When Mn2SiO4 (Pnma) is measured, the formation enthalpy is -1730.5 kJ/mol, or -2.5622 eV/atom (298 K). r²SCAN predicts that Mn2SiO4 (space group I-42d, No. 122) has a heat of formation of -2.42 eV per atom.
r2SCANh gives AgScS2 (space group R-3m, No. 166) a heat of formation of -1.45 eV per atom.
r2SCAN+rVV10 gives Rb2Si2C8O5 (space group R3) a heat of formation of -1.43 eV per atom.
r²SCAN gives ScTaBe2B2 (space group P63/mmc) a heat of formation of -0.55 eV per atom.